Within HSE06, Pb2Hf2Ge11O30 (space group P-31m) is found to have a calculated band gap of 2.67 eV. KNb13O33 (space group Pmmm) was studied in r²SCAN, where its calculated band gap equals 2.20 eV.